HSE gives Mn substituting for Ge in stannite Cu2ZnGeSe4 [I-42m] (1 in 4) a total magnetization of the cell of 3.002 μB and a maximum local spin moment of 4.307 μB.